First-principles data

According to r2SCAN, monoclinic ordered AgI2Br0.5Cl0.5 (Pm) has a mean distance between the silver site and the 4 closest atoms of 2.737 Å.
At the r2SCAN level, monoclinic AgCd2InSe4 (Cm) shows a mean distance between the silver site and the 4 closest atoms of 2.646 Å.
According to PBEsol, K2AuAgTe2 (C2/m) has a mean distance between the silver site and the 4 closest atoms of 2.698 Å.
According to HSE06, monoclinic AgBr2FeI2 (C2) has a mean distance between the silver site and the 4 closest atoms of 2.796 Å.